Computed values

W$_{2}$S$_{3}$Te, sheet; LDA; hole mass (harmonic mean over directions): 0.513 m_e
Ga$_{2}$In$_{4}$AsSb$_{5}$ (space group Pmm2); MACE-MPA-0 (machine-learned potential); volume: 32.8 Å³ per atom